Calculated properties

We ran r²SCAN on Be2SiC2 (P-4m2) and found that its calculated density is 2.87 g/cm³, its energy relative to competing phases is 241 meV per atom and its cohesive energy is 5.55 eV atom⁻¹.
When In24ORa28Se19 (Cm) is calculated with r2SCAN+rVV10, the calculated density is 6.75 g/cm³, the energy relative to competing phases is 31 meV per atom, the cohesive energy is 3.74 eV atom⁻¹ and the DOS at the Fermi level is 0.11 per eV per atom.